Simulation summary

According to r2SCAN, AgCoB [P4/nmm] has an electronic DOS in a window of about ±0.2 eV centered on the Fermi energy of 0.357 states/eV per atom, a free-carrier plasma energy averaged over all directions of 4.461 eV, an ab-plane unscreened plasma frequency of 4.683 eV, a c-axis unscreened plasma energy of 3.980 eV, a ⟨ρλ⟩ (orientational average) of 13.57 10⁻¹⁶ Ω m² and an in-plane ρλ product of 12.66 10⁻¹⁶ Ω m². According to SCAN, HfPdZn4 [No. 123] has an electronic DOS in a window of about ±0.2 eV centered on the Fermi energy of 0.427 states/eV per atom. At the optB88-vdW level, La4CS2 [No. 65] shows an electronic DOS in a window of about ±0.2 eV centered on the Fermi energy of 0.711 states/eV per atom. At the PBEsol level, ZrTa2Ru3 [No. 123] shows an electronic DOS in a window of about ±0.2 eV centered on the Fermi energy of 0.846 states/eV per atom, a free-carrier plasma energy averaged over all directions of 4.868 eV, an ab-plane unscreened plasma frequency of 4.801 eV, a c-axis unscreened plasma energy of 4.999 eV, a ⟨ρλ⟩ (orientational average) of 9.342 10⁻¹⁶ Ω m² and an in-plane ρλ product of 10.65 10⁻¹⁶ Ω m². At the HSE06 level, Sc3CdGa2 [No. 123] shows an electronic DOS in a window of about ±0.2 eV centered on the Fermi energy of 0.381 states/eV per atom, a Voigt–Reuss–Hill shear modulus of 44.00 GPa, a Young's modulus E in the Hill approximation of 111.3 GPa, an elastic stiffness c11 of 109.1 GPa, an elastic stiffness c12 of 58.95 GPa and an elastic stiffness c13 of 68.41 GPa. According to PBEsol, VTaGe4 [No. 12] has an electronic DOS in a window of about ±0.2 eV centered on the Fermi energy of 0.352 states/eV per atom, a Voigt–Reuss–Hill shear modulus of 120.5 GPa, a Young's modulus E in the Hill approximation of 287.1 GPa, a νH of 0.191, a polycrystalline longitudinal sound velocity of 5.744 km s⁻¹ and a S-wave velocity of the polycrystalline material of 3.550 km s⁻¹. According to HSEsol, ZrPtGe [No. 187] has an electronic DOS in a window of about ±0.2 eV centered on the Fermi energy of 0.292 states/eV per atom and a ⟨vF⟩ of 6.939 10⁵ m/s. At the PBEsol level, SrIr2B2 [No. 70] shows an electronic DOS in a window of about ±0.2 eV centered on the Fermi energy of 0.173 states/eV per atom. According to revTPSS, Au [Fm-3m] has an electronic DOS in a window of about ±0.2 eV centered on the Fermi energy of 0.285 states/eV per atom, a ⟨vF⟩ of 13.46 10⁵ m/s, a free-carrier plasma energy averaged over all directions of 8.857 eV and a ⟨ρλ⟩ (orientational average) of 8.559 10⁻¹⁶ Ω m². Experimentally, Au (Fm-3m) has a plasma energy of 8.6 eV (Drude model). According to HSE06, TaNb2Mn [No. 71] (on the lattice of HfNb2Mn) has an electronic DOS in a window of about ±0.2 eV centered on the Fermi energy of 0.443 states/eV per atom and a ⟨vF⟩ of 5.991 10⁵ m/s. According to optB88-vdW, CaLaPt2As2 [No. 164] has an electronic DOS in a window of about ±0.2 eV centered on the Fermi energy of 0.402 states/eV per atom. According to r2SCAN, VPd2Au [No. 123] (+1.5% uniaxial strain along [100], other dimensions held) has an electronic DOS in a window of about ±0.2 eV centered on the Fermi energy of 0.845 states/eV per atom, a ⟨vF⟩ of 4.231 10⁵ m/s, a strain energy Es of 3.247 meV atom⁻¹ and an axial stress under uniaxial loading (tensile positive) of 4.289 GPa. According to LDA, Zr2S2SeTe [No. 156] has an electronic DOS in a window of about ±0.2 eV centered on the Fermi energy of 0.280 states/eV per atom. At the PBEsol+SOC level, CuNi3In4 [No. 229] shows an electronic DOS in a window of about ±0.2 eV centered on the Fermi energy of 0.368 states/eV per atom. At the LDA level, Zr4IrGa [I422] shows an electronic DOS in a window of about ±0.2 eV centered on the Fermi energy of 0.896 states/eV per atom. According to optB86b-vdW, Sn2Pb2CGe3 [Pmm2] has an electronic DOS in a window of about ±0.2 eV centered on the Fermi energy of 0.220 states/eV per atom. At the r2SCAN level, Ti2CuAl [No. 38] (on the lattice of Sc2CuAl) shows an electronic DOS in a window of about ±0.2 eV centered on the Fermi energy of 1.315 states/eV per atom, a ⟨vF⟩ of 2.099 10⁵ m/s, a free-carrier plasma energy averaged over all directions of 3.143 eV and a ⟨ρλ⟩ (orientational average) of 12.04 10⁻¹⁶ Ω m². According to vdW-DF-cx, BaNiSn3 [No. 107] (+1% biaxial strain in the (001) plane) has an electronic DOS in a window of about ±0.2 eV centered on the Fermi energy of 0.385 states/eV per atom, a strain energy Es of 1.985 meV atom⁻¹ and a direction-averaged in-plane stress σip (positive for tension) of 1.127 GPa. At the AM05 level, SnSi4Ge2C [No. 6] (+2% biaxial strain in the (001) plane) shows an electronic DOS in a window of about ±0.2 eV centered on the Fermi energy of 0.122 states/eV per atom. According to LDA (VWN), TiTe2 [No. 186] has an electronic DOS in a window of about ±0.2 eV centered on the Fermi energy of 0.530 states/eV per atom. At the WC level, TiTaMo2 [No. 216] shows an electronic DOS in a window of about ±0.2 eV centered on the Fermi energy of 1.116 states/eV per atom and a ⟨vF⟩ of 5.125 10⁵ m/s. According to LDA (VWN), α-NbPd3 has an electronic DOS in a window of about ±0.2 eV centered on the Fermi energy of 0.482 states/eV per atom and a ⟨vF⟩ of 4.491 10⁵ m/s. According to LDA (VWN), HfZr2 [P-62m] has an electronic DOS in a window of about ±0.2 eV centered on the Fermi energy of 1.050 states/eV per atom. According to r²SCAN+SOC, Mg3Ca [P63/mmc] (on the lattice of Mg3Y) has an electronic DOS in a window of about ±0.2 eV centered on the Fermi energy of 0.564 states/eV per atom.